harmonic transition-state theory on RPBE//rev-vdW-DF2 run on elementary step Ir(cyclo[C(CHCH3)CHCHCHCH])(COD)* → Ir(COD)* + cyclo[C(CHCH3)CHCHCHCH]* over Ir(111), cod: 1,5-cyclooctadiene finished: log10 of the forward rate constant in s⁻¹ (200 °C) = 11.0, log10 of the forward rate constant in s⁻¹ (300 °C) = 11.4, log10 of the forward rate constant in s⁻¹ (400 °C) = 11.8, log10 of the backward rate constant in s⁻¹ (300 °C, per site at unit coverages) = 2.6
harmonic transition-state theory on rev-vdW-DF2 run on loss of one H atom from adsorbed CH3CCH to the Ru(0001) surface, leaving CH3CC* and H* (remark: this method missed its lab check on barriers) finished: log10 of the forward rate constant in s⁻¹ (200 °C) = 7.7, log10 of the forward rate constant in s⁻¹ (300 °C) = 8.7, log10 of the forward rate constant in s⁻¹ (400 °C) = 9.4, log10 of the backward rate constant in s⁻¹ (300 °C, per site at unit coverages) = 6.8, log10 of the reaction probability per collision from the gas (300 °C) = 0.0
harmonic transition-state theory on RPBE//rev-vdW-DF2 run on loss of one F atom from adsorbed MoO2F to the Mo(111) surface, leaving MoO2* and F* (remark: the saddle has no imaginary mode on a rigid slab) finished: log10 of the forward rate constant in s⁻¹ (200 °C) = 11.4, log10 of the forward rate constant in s⁻¹ (300 °C) = 11.7, log10 of the forward rate constant in s⁻¹ (400 °C) = 12.0, log10 of the backward rate constant in s⁻¹ (300 °C, per site at unit coverages) = 11.7
harmonic transition-state theory on r2SCAN+rVV10//rev-vdW-DF2 run on surface reaction N2H4(ads) + Cl(ads) → NH2NH(ads) + HCl(ads) on Rh(111) bearing 6.0 preadsorbed Cl per nm², surface cell area 1.01 nm² (remark: the same calculation in rev-vdW-DF2 missed its lab check on clean surfaces' barriers; the slab's lower magnetic state isn't used) finished: log10 of the forward rate constant in s⁻¹ (200 °C, per site at unit coverages) = -2.6, log10 of the forward rate constant in s⁻¹ (300 °C, per site at unit coverages) = 0.2, log10 of the forward rate constant in s⁻¹ (400 °C, per site at unit coverages) = 2.2, log10 of the backward rate constant in s⁻¹ (300 °C, per site at unit coverages) = 7.2
harmonic transition-state theory on RPBE//rev-vdW-DF2 run on surface reaction SiClF3_ads → SiF3_ads + Cl_ads on NiSi(111), Ni/Si termination (remark: the reactant is unbound in this method, so this means little) finished: log10 of the forward rate constant in s⁻¹ (200 °C) = 4.8, log10 of the forward rate constant in s⁻¹ (300 °C) = 6.0, log10 of the forward rate constant in s⁻¹ (400 °C) = 6.9
harmonic transition-state theory on optB88-vdW//rev-vdW-DF2 run on reaction Al(CH3CH(CH2)CH3)(iPr-amd)* → Al(CH3CH(CH2)CH3)* + iPr-amd* on Al/Ni-terminated NiAl(110), iPr-amd: N,N'-diisopropylacetamidinate (remark: the same calculation in rev-vdW-DF2 missed its lab check on barriers; the saddle has no imaginary mode on a rigid slab; DFT didn't follow the whole path) finished: log10 of the forward rate constant in s⁻¹ (200 °C) = 3.5, log10 of the forward rate constant in s⁻¹ (300 °C) = 5.2, log10 of the forward rate constant in s⁻¹ (400 °C) = 6.4, log10 of the backward rate constant in s⁻¹ (300 °C, per site at unit coverages) = 8.9
harmonic transition-state theory on rev-vdW-DF2 run on *Mo(NH)F → *Mo(HF)N on β-Mo2N(001) (Mo/N termination) (remark: this method missed its lab check on barriers; the barrier may be far too high, as the path may not begin at the reactant's lowest pose) finished: log10 of the forward rate constant in s⁻¹ (200 °C) = -10.9, log10 of the forward rate constant in s⁻¹ (300 °C) = -6.7, log10 of the forward rate constant in s⁻¹ (400 °C) = -3.7, log10 of the backward rate constant in s⁻¹ (300 °C) = 9.6